* orthorhombic Rh5Nb (Cmmm), biaxially strained by +1.2% in the (001) plane: PET-OMAD-S (machine-learned potential) volume 14 Å³/atom
* ScO2 (P-1), +1% uniaxial strain along [001]: r2SCAN longest distance from Sc to its first shell of neighbours 2.314 Å, mean transverse strain -0.329 %